Simulation summary

Compound & Symmetry & Case & Functional & Ionization potential [eV] \\
\hline
tetragonal BaO₂(001) & I4/mmm, #139 & 3.4 Å film & DFT (PBE) & 4.19 \\
GaInSe₃(11-20) & R3c, #161 & 10.2 Å film & DFT (PBE) & 5.86 \\
Al₂GaN₃(11-20) & P3m1, #156 & 7.8 Å film & DFT (PBEsol) & 5.59 \\
F₂N₂SiZr & - & (010) film, about 7 Å thick (on the ordered crystal's own axes) & DFT (r2SCAN) & 6.15 \\